Simulation summary

A (100)-oriented surface of Pt4CuSn (space group C2/m, #12) (8.8 Å slab) was studied in LDA, where its workfunction equals 5.34 eV.
A (11-20)-oriented surface of CaPtP (space group P-6m2, #187) (22.1 Å slab) was studied in HISS, where its workfunction equals 4.10 eV.
Within HSE06, the (10-10) surface of La2BiS (space group R-3m) (7.6 Å film) is found to have a workfunction of 2.87 eV.
A (11-20)-oriented surface of SrPdGa2 (space group R-3m, #166) (4.3 Å slab) was studied in r2SCAN, where its workfunction equals 3.48 eV.
A (10-10)-oriented surface of RhPdO2 (space group R-3m, #166) (4.4 Å slab) was studied in PBEsol, where its workfunction equals 5.72 eV.
Within TM, the (0001) surface of PtCu3 (space group P63/mmc) (4.2 Å film) is found to have a workfunction of 5.12 eV.
A (11-20)-oriented surface of SrMgPd4Sn2 (space group R-3m, #166) (6.8 Å slab) was studied in r2SCAN, where its workfunction equals 3.91 eV.
Within BEEF-vdW, a (101)-oriented surface of Ca5Ag4Zn (space group P4/mmm, #123) (7.2 Å slab) is found to have a workfunction of 3.36 eV.
A (110)-oriented surface of IrCoGe2 (space group P4/mmm, #123) (4.1 Å slab) was studied in LDA, where its workfunction equals 5.13 eV.
Within SCAN+rVV10, the (001) surface of Pt2Cu (space group I4/mmm) (16.7 Å film) is found to have a workfunction of 5.94 eV.
A (100)-oriented surface of BaGa3Al (space group I4mm, #107) (13.6 Å slab) was studied in rev-vdW-DF2, where its workfunction equals 3.65 eV.
Within r2SCAN, a (100)-oriented surface of Ta3Al2 (space group P4/mbm, #127) (10.4 Å slab) is found to have a workfunction of 4.31 eV.